Computed values

According to DFT-r2SCAN, a Ga dangling bond with three N back-bonds and added NH2 near the SiO2 interface on the polar faces of GaN (0.7 Å into the GaN from its (0001) gallium-face interface with SiO2 (interface 1)) (remark: one site in one model; the passivant also bonds to other atoms; its depth differs with its charge; this method missed its lab check) has a r(N-H) at charge 0 of 1.013 angstrom, a N-H stretch harmonic vibrational frequency in the 0 charge state of 3501 cm⁻¹, an anharmonically corrected N-H stretching frequency, q = 0 of 3339 cm⁻¹, a harmonic vibrational frequency of the N-D stretch, charge 0 of 2558 cm⁻¹ and an anharmonic fundamental N–²H stretch wavenumber, charge state 0 of 2472 cm⁻¹.